First-principles data

1. bare Ru(0001), reaction Ir(acac)3 → Ir(acac)2* + acac* (Ir(acac)3 = tris(acetylacetonato)iridium), 1.57 nm² cell, gas at 10 Pa: transition-state theory on optB88-vdW//r²SCAN+rVV10 (remark: r2SCAN+rVV10 missed its lab check on sticking probabilities; crowded by its periodic images; the adsorbed molecule has a nearly broken bond; with estimated vibrations) decadic logarithm of the rate coefficient in s⁻¹ for reaction out of the adsorbed state at 250 °C 1.5
2. bare C54-TiSi2(001) slab, reaction Hf(NMe2)4 → C8H23HfN4* + H* (by C-H scission; Hf(NMe2)4 = tetrakis(dimethylamido)hafnium) at a full inhibitor layer of acetylacetone (enol) (bound by Hacac → C5H7O2* + H*; 2.6 per nm²), lateral cell area 1.57 nm², under 10 Pa of gas: transition-state theory on r²SCAN+rVV10 (remark: not checked against measurements; the slab has a lower form; with estimated vibrations) decadic logarithm of the rate coefficient in s⁻¹ for reaction out of the adsorbed state at 250 °C -8.2, log10 of the probability of reaction per gas-surface collision at 250 °C -21.5
3. clean (100)-oriented TiN surface, reaction [C2H4S2]H* + Ru(EtCp)2 → [C2H4S2]Ru(EtCp)* + EtCpH (Ru(EtCp)2 = bis(ethylcyclopentadienyl)ruthenium) at a full inhibitor layer of 1,2-ethanedithiol (bound by ethanedithiol → C2H5S2* + ½ H2; 3.4 per nm²), lateral cell area 1.78 nm², under 10 Pa of gas: transition-state theory on optB88-vdW//r²SCAN+rVV10 (remark: not checked against measurements; an unconfirmed saddle; other bonds change too; the reference layer relaxed to a lower form; with estimated vibrations) log10 of the net rate per site in s⁻¹ at 150 °C, ignoring competing reactions -16.8, log10 of the net rate per site in s⁻¹ at 250 °C, ignoring competing reactions -13.8, log10 of the net rate per site in s⁻¹ at 350 °C, ignoring competing reactions -11.7
4. a-HfO2 with an OH site density of 6.7 sites/nm², reaction O-H* + SiMe2(C2H4CF3)(NMe2) → O-SiMe2(C2H4CF3)* + HNMe2 (SiMe2(C2H4CF3)(NMe2) = (dimethylamino)dimethyl(3,3,3-trifluoropropyl)silane), lateral cell area 1.19 nm², under 10 Pa of gas: transition-state theory on HSE06-D3(BJ)//r²SCAN+rVV10 (remark: r2SCAN+rVV10 missed its lab check on sticking probabilities; a higher saddle may lie on the way; an upper limit; one patch of a glass that a learned potential made) kB T² d ln k/dT for the reaction from the adsorbed state at 250 °C 1.00 eV, decadic logarithm of the rate coefficient in s⁻¹ for reaction out of the adsorbed state at 250 °C 2.5, log10 of the probability of reaction per gas-surface collision at 250 °C -5.1
5. amorphous Si3N4, surface groups: 4.3 NH2/nm² + 4.3 NH/nm², reaction [C6H5O]* + MoCl5 → Cl* + [C6H5O]MoCl4 at a full inhibitor layer of phenol (bound by phenol → C6H5O* + H*; 1.7 per nm²), A = 1.16 nm² per cell: HSE06-D3(BJ)//r²SCAN+rVV10 (remark: not checked against measurements; its edge-sharing tetrahedra may be unusually reactive; one patch of a glass that a learned potential made; the slab has a lower form) net reaction energy with reactants and products at infinite separation 0.15 eV
6. low-cristobalite SiO2(101) carrying 4.9 surface-bound NH2 species per nm², reaction N-H* + MoOCl4 → N-MoCl4(OH)*, lateral cell area 1.63 nm², under 10 Pa of gas: transition-state theory on optB88-vdW//r²SCAN+rVV10 (remark: r2SCAN+rVV10 missed its lab check on sticking probabilities; includes a surface proton's move; other bonds change too; the product can fall back, so it assumes a further step that takes 1 s; the saddle may be that of another motion; the slab has a lower form; the surface is metastable, as it has a lower form; with estimated vibrations) log10 of the net rate per site in s⁻¹ at 150 °C, ignoring competing reactions -15.9, log10 of the net rate per site in s⁻¹ at 250 °C, ignoring competing reactions -14.9, log10 of the net rate per site in s⁻¹ at 350 °C, ignoring competing reactions -14.8, log10 of the net rate per site in s⁻¹ at 450 °C, ignoring competing reactions -14.8
7. pristine Cu(111), reaction HfCl4 → HfCl3* + Cl* at a full inhibitor layer of phenylphosphonic acid (bound by PhPO3H2 → PC6H6O3* + ½ H2; 4.7 per nm²), less one molecule per cell,, lateral cell area 1.48 nm², under 10 Pa of gas: transition-state theory on r²SCAN+rVV10 (remark: not checked against measurements; from a constrained structure, not a true saddle; the inhibitors move aside, over an unknown barrier; the rate leaves out the wait in a deeper state, so may be far too fast; the top may be a constrained point on the way into the layer; with estimated vibrations) log10 of the net rate per site in s⁻¹ at 150 °C, ignoring competing reactions 1.6, log10 of the net rate per site in s⁻¹ at 250 °C, ignoring competing reactions 1.2, log10 of the net rate per site in s⁻¹ at 350 °C, ignoring competing reactions 0.9
8. bare Co(0001), reaction [C4H9O3P]H* + Ru(EtCp)2 → [C4H9O3P]Ru(EtCp)* + EtCpH (Ru(EtCp)2 = bis(ethylcyclopentadienyl)ruthenium) at a full inhibitor layer of butylphosphonic acid (bound by BuPO3H2 → PC4H10O3* + ½ H2; 5.4 per nm²), 1.47 nm² cell, gas at 10 Pa: transition-state theory on r²SCAN+rVV10 (remark: not checked against measurements; from a constrained structure, not a true saddle; with estimated vibrations) log10 of the first-order pre-exponential factor for reaction of the adsorbed species in s⁻¹ at 250 °C 13.1, decadic logarithm of the rate coefficient in s⁻¹ for reaction out of the adsorbed state at 250 °C -58.4